Computed values

Within PBE, substitutional Al on the Si site (Al<sub>Si</sub>) (next to 1 Pd, 3 Pt and 5 Ti) in Ti<sub>2</sub>PtPdSi<sub>2</sub> in Pmn2<sub>1</sub> (1/8 substitution) is found to have a unit-cell parameter a of 3.816 Å, a b lattice parameter of 6.364 Å, a length of lattice vector c of 7.447 Å, a ⟨d<sub>NN</sub>⟩ (dopant site, 9-fold coordination) of 2.634 Å and a ΔV/V (per-atom volumes) of 0.801 %.
Within r²SCAN, a Sr<sub>3</sub>CrN<sub>3</sub>(0001) slab in P6<sub>3</sub>/m (thickness t = 5.3 Å) (remark: doubtful: it includes the strain energy of another functional's geometry) is found to have a specific surface energy of 0.70 J/m2.
Within LDA, substitutional P on the Se site (P<sub>Se</sub>) in HfSn<sub>2</sub>S<sub>5</sub>Se in P3m1 (1/4 substitution) (remark: doubtful: it includes the strain energy of another functional's geometry) is found to have an energy of substitution of 1.66 eV.
Ga<sub>5</sub>AlN<sub>6</sub> in P31m was studied in HSE06@PBE, where its calculated largest gap near E<sub>F</sub> equals 3.338 eV and its calculated electronic gap between occupied and empty levels equals 3.338 eV.